[DFT-r2SCAN] ScNiRhAu (space group Pmmm, no. 47): Sc 3d PDOS per atom integrated over occupied states = 1.9, occupied Sc 3d band centre relative to EF = -2.60 eV, Ni 3d PDOS per atom integrated over occupied states = 8.8, occupied Ni 3d band centre relative to EF = -1.50 eV, Rh 4d PDOS per atom integrated over occupied states = 8.5, occupied Rh 4d band centre relative to EF = -2.19 eV
[r2SCAN+rVV10 shifted to the HSE06 gap] FrAmI3 (space group Cmcm, no. 63): n∞ = 1.98, high-frequency relative permittivity = 3.93, n(589 nm) = 2.19, Δn(λ → ∞) = 0.083, Δn at 589 nm = 0.352, threshold energy for direct absorption of 1 per micrometer = 2.16 eV